## InAl7N8 (Cm), nickel at the indium position (Ni_In), alloy with ordered site occupancies
HSE results
remark: this method missed its lab check
most positive thermodynamically stable charge state: 1 e
minimum stable charge state: -1 e

## trigonal YOF, tantalum at the yttrium position (Ta_Y)
r²SCAN with HSE06 band edges results
remark: a further charge may be stable
most positive thermodynamically stable charge state: 2 e

## zinc-blende BP, chromium at the boron position (Cr_B)
HSE results
remark: this method missed its lab check
most positive thermodynamically stable charge state: 1 e
minimum stable charge state: -1 e

## diamond (C), substitutional rhodium impurity (Rh_C)
HSE results
most positive thermodynamically stable charge state: 1 e
minimum stable charge state: -1 e

## sinoite (Si2ON2), scandium at the silicon position (Sc_Si)
HSE results
remark: a lower state may be missing; a further charge may be stable; not checked against measurements
most positive thermodynamically stable charge state: 1 e
minimum stable charge state: -3 e

## 2H-MoSe2, phosphorus in an interstitial position (P_i)
DD-RSH-CAM results
remark: a lower state may be missing; a further charge may be stable; this method missed its lab check
most positive thermodynamically stable charge state: 0.00 e
minimum stable charge state: -1 e

## GaSb, phosphorus in an interstitial position (P_i)
DD-RSH-CAM results
remark: a lower state may be missing; this method missed its lab check
most positive thermodynamically stable charge state: 1 e
minimum stable charge state: -1 e

## AlAs, carbon at the aluminum position (C_Al)
DD-RSH-CAM results
remark: this method missed its lab check
most positive thermodynamically stable charge state: 1 e
minimum stable charge state: -1 e